Computed values

Ca₃RuO (Pm-3m) by DFT-r2SCAN → enthalpy of formation -1.0 eV/atom